Simulation summary

| Compound | Symmetry | observed | Theory | Remark | Total magnetic moment per atom [μ_B/atom] |
|---|---|---|---|---|---|
| spinel CuRh₂S₄ | - | - | r2SCAN | - | 0.00 |
| cubic lithium zinc antimonide | - | - | r2SCAN | - | 0.00 |
| perovskite GdTiO₃ | - | saturation moment per atom 1.16 μB (at high field, magnetization) | HSE06 | - | 1.20 |
| HoTi2Al4 | I4/mmm | - | r2SCAN | 4f moments left out | 0.00 |